When trigonal In2 S1 Se1 [#164] is calculated with PBE+D3(BJ)-ATM, the electron effective mass is 0.10 m_e.